Computed values

| crystal | space group | case | functional | calculated bandgap [eV] | expt. |
|---|---|---|---|---|---|
| Cr3Si | Pm-3n | -3% biaxial strain in the (111) plane | GGA-PBEsol | 0.00 | unstrained Cr3Si (A15, Pm-3n): band gap = 0 eV (metallic, no gap) |
| chalcopyrite beryllium silicon nitride | - | - | TASK | 4.84 | - |
| K₂HgSnTe₄ (potassium mercury tin telluride) | I4̄2m | - | HSE06@PBE | 0.98 | - |
| CaRhAl₄Si₂ (calcium rhodium aluminum silicide) | P4/mmm | - | HSE06 hybrid DFT | 0.00 | - |
| ordered AlP₀.₅Sb₀.₅ | R3m | - | rSCAN | 0.67 | - |
| Mg-Sc-Pt compound Mg₂ScPt₃ | P4/mmm | - | HSE06 hybrid DFT | 0.00 | - |
| Ta-Nb-Mo-Rh compound TaNbMoRh | P4mm | - | HSE06 hybrid DFT | 0.00 | - |
| ZnAlSbTe | R3m | +2% uniaxial strain along [1-100], other dimensions held | LAK | 1.72 | - |
| Cd3Hg2Zn3S8 | P3m1 | -1% biaxial strain in the (0001) plane | WC | 0.49 | - |
| calcite calcium carbonate | R3̄c | ε_biax = +0.75% in the (101̄0) plane | HSE06 hybrid DFT | 7.06 | - |
| CaLaNS | R3m | - | r²SCANh | 2.90 | - |
| Mg₂CdZn₃Te₆ (magnesium cadmium zinc telluride) | P3m1 | ε_biax = +2.4% in the (0001) plane | HSE06 hybrid DFT | 1.94 | - |